Relaxed structures from a DFT study of O on Sb's site at the Sb core of the 90° Shockley partial in GaSb (F-43m)

They can include metastable forms and reference structures, such as a clean host or a free molecule. Learned potentials proposed many of the starting structures, and made any amorphous part.

The defect in the dipole's cell (Ga288OSb287, charge +1), relaxed in r2SCAN:
576
Lattice="21.2393 -21.3152 0.0118 23.7565 21.3152 -0.032 0 0 17.3492" pbc="T T T"
Sb 22.123 -18.206 0.008
Ga 24.601 -17.303 0.011
Sb 24.489 -14.643 0.008
Ga 19.478 -13.753 0.01
Ga 26.956 -13.701 0.004
Sb 11.873 -11.119 0.016
Sb 19.434 -11.09 0.009
Sb 26.922 -11.057 0.003
Ga 21.941 -10.211 0.008
Sb 21.963 -7.553 0.012
Sb 29.43 -7.528 0.001
Ga 24.465 -6.67 0.012
Ga 9.306 -6.627 0.014
Ga 16.97 -6.648 0.003
Sb 9.214 -3.957 0.017
Sb 17.09 -3.982 0.001
Sb 24.554 -4.017 0.021
Ga 4.154 -3.109 0.014
Ga 19.639 -3.109 0.009
Ga 27.047 -3.132 0.009
Sb 19.999 -0.46 0.009
Ga 1.235 0.448 0.023
Ga 22.514 0.453 -0.006
Sb 22.859 3.099 0.003
Sb 38.357 3.055 -0.007
Sb 15.521 3.245 0.004
Ga 33.059 3.836 0.019
Ga 25.39 3.989 -0.006
Ga 40.848 4.012 -0.017
Ga 18.001 4.061 0.005
Sb 33.088 6.549 0.006
Sb 25.51 6.65 0
Sb 18.071 6.695 0.008
Ga 28.038 7.514 0.001
Ga 35.616 7.493 -0.017
Ga 20.559 7.563 -0.001
Sb 20.579 10.211 0
Sb 28.073 10.184 -0.002
Ga 15.606 11.07 0.018
Ga 23.07 11.1 -0.008
Ga 30.587 11.081 0.007
Sb 15.571 13.708 0.046
Sb 23.028 13.759 -0.016
Sb 30.559 13.756 -0.008
Ga 18.052 14.578 -0.023
Ga 25.525 14.641 -0.016
Sb 25.414 17.305 -0.026
Ga 20.403 18.178 -0.028
Sb 3.776 -0.449 0.092
Ga 8.598 0.437 0.08
Ga 34.467 -3.205 0.16
Ga 14.948 0.683 0.337
Sb 35.007 -0.639 0.63
Ga 12.659 0.668 1.345
Sb 37.629 -0.648 1.891
Sb 13.222 -3.86 2.008
Sb 31.059 -0.5 1.977
Sb 11.878 3.162 2.03
Sb 30.624 -11.078 2.147
Ga 33.111 -10.218 2.139
Sb 33.083 -7.578 2.119
Ga 13.166 -6.554 2.096
Ga 37.995 -3.263 2.148
Ga 15.847 -3.041 2.149
Ga 26.225 0.458 2.148
Ga 42.52 0.466 2.121
Ga 29.243 3.849 2.102
Ga 36.922 3.842 2.148
Ga 7.036 4.066 2.122
Ga 14.291 4.159 2.138
Sb 29.316 6.555 2.134
Sb 36.881 6.554 2.146
Ga 9.419 7.606 2.103
Sb 21.655 17.284 2.139
Ga 24.128 18.182 2.142
Sb 23.783 20.846 2.147
Sb 18.392 -18.197 2.17
Ga 20.88 -17.295 2.178
Sb 20.749 -14.641 2.175
Sb 28.188 -14.609 2.154
Ga 15.65 -13.803 2.173
Ga 23.241 -13.753 2.174
Sb 15.644 -11.112 2.169
Sb 23.195 -11.097 2.173
Ga 10.619 -10.179 2.187
Ga 18.165 -10.211 2.18
Ga 25.685 -10.197 2.176
Sb 10.631 -7.477 2.177
Sb 18.199 -7.536 2.19
Sb 25.708 -7.547 2.175
Ga 20.724 -6.661 2.184
Ga 28.201 -6.658 2.169
Sb 5.458 -3.976 2.192
Sb 20.841 -3.996 2.197
Sb 28.295 -4.008 2.163
Ga 23.364 -3.101 2.189
Ga 30.795 -3.137 2.202
Ga 7.966 -3.026 2.228
Sb 23.689 -0.45 2.177
Sb 16.403 -0.42 2.25
Ga 5.084 0.458 2.244
Ga 18.897 0.451 2.211
Sb 4.599 3.105 2.169
Sb 19.153 3.107 2.179
Sb 26.637 3.088 2.159
Ga 21.653 3.996 2.176
Sb 21.77 6.653 2.171
Sb 14.349 6.774 2.172
Ga 24.273 7.546 2.168
Ga 31.844 7.469 2.186
Ga 16.85 7.57 2.176
Sb 16.85 10.205 2.183
Sb 24.311 10.209 2.165
Sb 31.869 10.173 2.17
Ga 19.335 11.084 2.169
Ga 26.821 11.091 2.164
Sb 19.29 13.732 2.161
Sb 26.794 13.76 2.158
Ga 21.77 14.628 2.155
Ga 29.301 14.67 2.164
Ga 35.579 -6.791 2.258
Sb 35.545 -4.165 2.343
Sb 34.275 2.986 2.261
Sb 7.673 -0.36 2.413
Ga 33.516 0.416 2.535
Sb 12.672 -0.373 3.879
Ga 12.071 -2.974 4.229
Sb 41.238 -0.466 4.229
Ga 29.885 0.425 4.179
Ga 38.665 0.45 4.168
Ga 10.677 4.116 4.229
Sb 22.129 -18.205 4.346
Ga 24.606 -17.303 4.35
Sb 16.967 -14.653 4.336
Sb 24.478 -14.653 4.343
Ga 19.476 -13.761 4.34
Ga 26.957 -13.762 4.34
Sb 11.88 -11.116 4.349
Sb 19.441 -11.099 4.342
Sb 26.901 -11.115 4.34
Ga 14.388 -10.165 4.327
Ga 21.948 -10.215 4.341
Ga 29.383 -10.242 4.325
Sb 21.98 -7.554 4.344
Sb 29.373 -7.611 4.334
Sb 14.404 -7.468 4.304
Ga 31.874 -6.836 4.328
Ga 24.483 -6.657 4.342
Sb 31.87 -4.226 4.337
Sb 39.212 -4.069 4.341
Sb 24.601 -4.002 4.343
Ga 4.121 -3.125 4.348
Ga 27.109 -3.116 4.334
Sb 3.76 -0.462 4.348
Sb 27.388 -0.464 4.318
Ga 1.252 0.455 4.32
Sb 30.449 3.036 4.348
Sb 15.44 3.12 4.288
Sb 22.877 3.1 4.343
Sb 38.319 3.092 4.302
Sb 8.206 3.232 4.324
Ga 17.932 3.99 4.342
Ga 25.409 3.995 4.335
Ga 40.84 4.001 4.296
Sb 18.039 6.647 4.347
Sb 10.652 6.748 4.259
Sb 25.526 6.657 4.332
Ga 20.535 7.527 4.341
Ga 28.065 7.501 4.31
Ga 35.628 7.496 4.326
Ga 13.122 7.634 4.33
Sb 20.564 10.182 4.336
Sb 28.104 10.188 4.318
Sb 13.102 10.264 4.326
Ga 23.057 11.079 4.336
Ga 30.617 11.121 4.329
Sb 23.015 13.739 4.327
Sb 30.623 13.815 4.323
Ga 18.05 14.598 4.335
Ga 25.513 14.619 4.327
Sb 25.391 17.283 4.315
Ga 20.409 18.195 4.301
Ga 16.947 -6.608 4.355
Ga 9.387 -6.511 4.354
Sb 17.034 -3.932 4.37
Sb 9.41 -3.796 4.358
Ga 19.606 -3.086 4.363
Sb 19.975 -0.437 4.437
Ga 15.156 0.444 4.403
Ga 22.521 0.451 4.384
Ga 33.066 3.881 4.443
Sb 33.095 6.578 4.393
Ga 15.615 11.046 4.36
Sb 15.592 13.672 4.39
Ga 34.285 -3.284 4.516
Ga 8.787 0.663 4.682
Sb 33.776 -0.696 5.005
Ga 11.07 0.655 5.696
Sb 31.147 -0.659 6.256
Sb 37.674 -0.505 6.394
Ga 42.499 0.453 6.404
Sb 11.825 3.149 6.378
Ga 9.426 7.589 6.448
Sb 18.36 -18.207 6.503
Ga 20.857 -17.309 6.511
Sb 20.736 -14.65 6.514
Sb 28.185 -14.606 6.525
Ga 23.232 -13.766 6.515
Ga 15.701 -13.747 6.505
Sb 15.67 -11.074 6.493
Sb 23.184 -11.107 6.514
Sb 30.626 -11.089 6.493
Ga 10.623 -10.178 6.519
Ga 18.189 -10.196 6.508
Ga 25.674 -10.214 6.506
Ga 33.114 -10.231 6.524
Sb 25.692 -7.565 6.512
Sb 33.1 -7.607 6.53
Sb 10.633 -7.479 6.52
Sb 18.223 -7.531 6.506
Ga 20.746 -6.655 6.511
Ga 28.186 -6.703 6.508
Ga 13.165 -6.556 6.493
Sb 28.25 -4.062 6.515
Sb 5.431 -4.012 6.507
Sb 20.875 -3.995 6.511
Sb 13.212 -3.86 6.483
Ga 30.738 -3.254 6.483
Ga 37.959 -3.17 6.49
Ga 7.927 -3.054 6.505
Ga 23.405 -3.102 6.516
Sb 23.761 -0.455 6.528
Ga 26.277 0.465 6.516
Sb 4.597 3.117 6.509
Sb 19.136 3.097 6.518
Sb 26.634 3.106 6.514
Ga 14.303 4.036 6.468
Ga 21.654 3.979 6.513
Ga 29.192 3.967 6.508
Ga 37.041 3.981 6.512
Ga 7.047 4.074 6.521
Sb 21.771 6.642 6.51
Sb 29.298 6.634 6.509
Sb 14.318 6.693 6.491
Sb 36.95 6.651 6.494
Ga 16.816 7.538 6.513
Ga 24.28 7.528 6.508
Ga 31.829 7.526 6.534
Sb 16.835 10.18 6.531
Sb 24.312 10.191 6.503
Sb 31.864 10.21 6.51
Ga 26.83 11.046 6.501
Ga 19.325 11.06 6.501
Sb 19.292 13.707 6.493
Sb 26.789 13.722 6.491
Ga 21.763 14.635 6.49
Ga 29.288 14.637 6.488
Sb 21.655 17.297 6.477
Ga 24.132 18.195 6.48
Sb 23.806 20.862 6.456
Ga 35.592 -6.791 6.568
Sb 35.559 -4.164 6.626
Ga 15.804 -3.002 6.562
Sb 7.339 -0.434 6.612
Ga 4.859 0.454 6.552
Ga 18.687 0.454 6.604
Sb 34.523 3.053 6.612
Sb 16.078 -0.34 6.748
Ga 35.237 0.475 6.876
Sb 11.065 -0.407 8.208
Ga 38.903 0.433 8.522
Sb 14.441 -7.514 8.64
Sb 39.201 -4.098 8.641
Ga 11.714 -3.006 8.554
Sb 27.561 -0.471 8.622
Sb 41.388 -0.469 8.608
Ga 30.147 0.407 8.645
Ga 10.691 4.099 8.563
Sb 10.643 6.73 8.618
Sb 25.413 17.301 8.648
Ga 20.4 18.178 8.646
Sb 22.121 -18.207 8.682
Ga 24.599 -17.306 8.685
Sb 16.972 -14.639 8.68
Sb 24.485 -14.648 8.683
Ga 19.479 -13.749 8.685
Ga 26.952 -13.709 8.68
Sb 11.882 -11.103 8.692
Sb 19.439 -11.085 8.684
Sb 26.916 -11.067 8.679
Ga 14.402 -10.195 8.666
Ga 21.947 -10.204 8.683
Ga 29.407 -10.191 8.662
Sb 21.978 -7.542 8.686
Sb 29.423 -7.547 8.68
Ga 24.485 -6.654 8.684
Ga 31.913 -6.671 8.694
Ga 9.305 -6.629 8.689
Ga 16.978 -6.642 8.678
Sb 9.213 -3.959 8.692
Sb 17.102 -3.977 8.675
Sb 24.61 -3.994 8.691
Sb 31.958 -4.025 8.698
Ga 4.153 -3.11 8.688
Ga 19.654 -3.104 8.685
Ga 27.126 -3.108 8.694
Sb 20.039 -0.457 8.695
Ga 1.234 0.447 8.699
Ga 22.572 0.445 8.698
Sb 30.497 3.05 8.654
Sb 8.27 3.117 8.661
Sb 22.879 3.096 8.689
Sb 38.349 3.06 8.667
Sb 15.518 3.251 8.676
Ga 33.093 3.893 8.74
Ga 25.413 3.983 8.695
Ga 40.844 4.014 8.655
Ga 18 4.065 8.68
Sb 25.52 6.642 8.688
Sb 33.105 6.588 8.69
Sb 18.069 6.699 8.683
Ga 28.059 7.475 8.71
Ga 35.631 7.515 8.663
Ga 13.123 7.596 8.664
Ga 20.559 7.564 8.674
Sb 13.104 10.231 8.683
Sb 20.578 10.212 8.674
Sb 28.083 10.157 8.688
Ga 15.603 11.062 8.701
Ga 23.07 11.099 8.668
Ga 30.589 11.076 8.686
Sb 15.568 13.697 8.74
Sb 23.027 13.758 8.659
Sb 30.559 13.752 8.668
Ga 18.047 14.577 8.653
Ga 25.526 14.636 8.656
Ga 34.467 -3.25 8.842
Sb 3.776 -0.45 8.768
Ga 8.596 0.437 8.755
Ga 14.944 0.688 9.01
Sb 34.989 -0.667 9.303
Ga 12.656 0.671 10.016
Sb 37.623 -0.659 10.556
Sb 13.223 -3.86 10.68
Sb 11.877 3.163 10.704
Sb 18.39 -18.196 10.842
Sb 20.749 -14.639 10.85
Sb 28.188 -14.607 10.832
Ga 15.658 -13.793 10.85
Ga 23.242 -13.751 10.848
Sb 15.651 -11.104 10.844
Sb 23.198 -11.093 10.848
Sb 30.622 -11.072 10.83
Ga 13.168 -6.553 10.77
Ga 28.205 -6.645 10.845
Ga 37.987 -3.272 10.827
Ga 15.848 -3.039 10.819
Ga 42.514 0.466 10.799
Sb 4.599 3.106 10.844
Sb 19.154 3.108 10.85
Ga 36.932 3.862 10.831
Ga 21.654 3.997 10.85
Ga 7.036 4.067 10.798
Ga 14.289 4.161 10.812
Sb 36.894 6.57 10.824
Sb 21.77 6.655 10.845
Sb 14.348 6.775 10.85
Ga 24.274 7.546 10.847
Ga 9.418 7.611 10.783
Sb 24.312 10.208 10.84
Ga 19.333 11.087 10.843
Ga 26.823 11.09 10.839
Sb 19.289 13.735 10.835
Sb 26.795 13.759 10.831
Ga 21.768 14.631 10.829
Ga 29.301 14.669 10.838
Sb 21.652 17.287 10.814
Ga 24.126 18.184 10.814
Sb 23.779 20.847 10.823
Ga 20.879 -17.294 10.851
Ga 10.622 -10.177 10.865
Ga 18.172 -10.204 10.855
Ga 25.687 -10.191 10.851
Ga 33.104 -10.201 10.863
Sb 33.069 -7.56 10.895
Sb 10.632 -7.475 10.853
Sb 18.209 -7.529 10.864
Sb 25.713 -7.54 10.851
Ga 35.572 -6.782 10.947
Ga 20.736 -6.654 10.858
Sb 5.457 -3.976 10.866
Sb 20.864 -3.989 10.868
Sb 28.316 -3.994 10.868
Ga 23.394 -3.095 10.858
Ga 30.818 -3.111 10.879
Ga 7.965 -3.026 10.902
Sb 23.795 -0.453 10.871
Sb 16.403 -0.419 10.916
Ga 26.388 0.428 10.852
Ga 5.084 0.459 10.92
Ga 18.897 0.451 10.877
Sb 26.673 3.075 10.859
Ga 29.281 3.814 10.925
Sb 29.334 6.534 10.881
Ga 31.852 7.473 10.882
Ga 16.848 7.571 10.853
Sb 16.849 10.206 10.865
Sb 31.872 10.175 10.851
Sb 35.536 -4.159 11.048
Sb 31.133 -0.474 10.953
Sb 34.31 3.004 10.953
Sb 7.672 -0.36 11.088
Ga 33.657 0.418 11.3
Sb 12.668 -0.374 12.547
Ga 38.643 0.442 12.847
Ga 12.07 -2.974 12.901
Sb 41.225 -0.465 12.904
Ga 10.677 4.117 12.904
Sb 10.653 6.749 12.935
Sb 22.13 -18.202 13.019
Ga 24.607 -17.299 13.024
Sb 16.97 -14.653 13.012
Sb 24.481 -14.646 13.018
Ga 19.478 -13.761 13.016
Ga 26.96 -13.75 13.016
Sb 11.882 -11.116 13.026
Sb 19.443 -11.098 13.017
Sb 26.907 -11.1 13.017
Ga 14.389 -10.163 13.002
Ga 21.949 -10.213 13.017
Ga 29.388 -10.217 13.004
Sb 21.982 -7.554 13.02
Sb 29.372 -7.58 13.019
Sb 14.405 -7.467 12.977
Ga 24.484 -6.657 13.019
Ga 16.948 -6.607 13.027
Ga 9.387 -6.51 13.03
Sb 39.211 -4.069 13.019
Sb 24.596 -4.007 13.021
Sb 17.035 -3.931 13.039
Sb 9.41 -3.795 13.032
Ga 4.121 -3.123 13.022
Ga 19.607 -3.085 13.026
Ga 27.094 -3.112 13.037
Sb 3.76 -0.46 13.023
Ga 22.527 0.448 13.031
Ga 1.25 0.457 12.995
Sb 15.439 3.115 12.957
Sb 22.875 3.098 13.013
Sb 38.325 3.09 12.978
Sb 8.206 3.232 13
Ga 17.928 3.99 13.011
Ga 25.41 3.985 13.014
Ga 40.843 4 12.971
Sb 18.039 6.646 13.019
Sb 25.526 6.652 13.008
Ga 20.532 7.53 13.011
Ga 28.058 7.522 13.003
Ga 35.632 7.496 13.004
Ga 13.124 7.627 13.015
Sb 20.564 10.185 13.007
Sb 28.099 10.203 13
Sb 13.108 10.256 13.019
Ga 15.616 11.054 13.041
Ga 23.055 11.083 13.007
Ga 30.617 11.124 13.008
Sb 23.016 13.743 12.999
Sb 30.623 13.818 12.999
Ga 18.051 14.6 13.011
Ga 25.511 14.627 12.996
Sb 25.39 17.289 12.987
Ga 20.406 18.198 12.976
Ga 31.824 -6.664 13.067
Sb 31.834 -4.011 13.126
Sb 27.526 -0.494 13.074
Sb 19.977 -0.437 13.097
Ga 15.151 0.44 13.069
Sb 33.104 6.566 13.075
Sb 15.591 13.682 13.074
Ga 34.295 -3.116 13.178
Sb 30.533 2.871 13.164
Ga 33.099 3.864 13.16
Ga 8.787 0.663 13.357
Ga 30.17 0.132 13.472
Sb 33.532 -0.64 13.714
Ga 11.071 0.654 14.37
Sb 37.659 -0.512 15.079
Ga 42.494 0.453 15.077
Sb 11.826 3.146 15.051
Ga 14.308 4.022 15.141
Ga 9.428 7.594 15.123
Sb 23.803 20.864 15.13
Sb 18.364 -18.205 15.179
Ga 20.861 -17.306 15.187
Sb 20.741 -14.646 15.189
Sb 28.187 -14.6 15.199
Ga 23.237 -13.756 15.19
Ga 15.703 -13.745 15.18
Sb 15.67 -11.074 15.167
Sb 23.194 -11.095 15.19
Sb 30.628 -11.081 15.166
Ga 10.622 -10.181 15.194
Ga 18.187 -10.196 15.182
Ga 25.685 -10.189 15.182
Ga 33.108 -10.204 15.196
Sb 33.094 -7.568 15.192
Sb 10.632 -7.481 15.195
Sb 18.217 -7.532 15.179
Sb 25.707 -7.533 15.192
Ga 20.739 -6.659 15.184
Ga 35.584 -6.745 15.237
Ga 13.163 -6.557 15.167
Ga 28.208 -6.648 15.191
Sb 5.432 -4.008 15.181
Sb 20.857 -3.999 15.182
Sb 28.279 -3.991 15.211
Sb 13.211 -3.862 15.155
Ga 37.955 -3.169 15.167
Ga 7.928 -3.052 15.18
Ga 23.382 -3.107 15.185
Ga 15.802 -3.004 15.232
Ga 30.642 -2.739 15.208
Sb 23.719 -0.46 15.189
Ga 26.226 0.443 15.158
Ga 4.86 0.457 15.226
Sb 4.598 3.12 15.183
Sb 19.128 3.095 15.186
Sb 26.632 3.088 15.184
Ga 21.642 3.981 15.176
Ga 29.197 3.966 15.179
Ga 37.057 3.983 15.189
Ga 7.048 4.078 15.196
Sb 21.764 6.644 15.18
Sb 29.296 6.632 15.182
Sb 36.957 6.649 15.169
Sb 14.327 6.676 15.162
Ga 16.819 7.536 15.187
Ga 24.271 7.532 15.174
Ga 31.828 7.521 15.206
Sb 16.841 10.179 15.204
Sb 24.308 10.196 15.173
Sb 31.863 10.206 15.185
Ga 19.329 11.061 15.175
Ga 26.819 11.071 15.17
Sb 19.297 13.708 15.166
Sb 26.784 13.741 15.163
Ga 21.766 14.637 15.164
Ga 29.288 14.642 15.162
Sb 21.656 17.298 15.15
Ga 24.132 18.198 15.155
Sb 35.536 -4.116 15.276
O 30.395 -0.786 15.252
Sb 7.34 -0.433 15.287
Ga 18.672 0.453 15.26
Sb 34.564 3.029 15.292
Sb 16.068 -0.342 15.414
Ga 35.181 0.413 15.465
Sb 11.068 -0.407 16.884
Ga 29.965 0.156 16.919
Ga 11.716 -3.005 17.228
Ga 38.902 0.429 17.192
Sb 30.479 2.873 17.229
Ga 10.693 4.097 17.236
Ga 14.394 -10.204 17.34
Ga 29.415 -10.179 17.333
Sb 14.434 -7.521 17.315
Ga 31.89 -6.563 17.305
Sb 39.203 -4.098 17.313
Sb 31.928 -3.865 17.304
Sb 27.389 -0.5 17.316
Sb 41.388 -0.471 17.283
Sb 8.271 3.117 17.335
Sb 10.646 6.727 17.289
Ga 13.13 7.582 17.326
Sb 13.116 10.215 17.329
Sb 16.971 -14.642 17.354
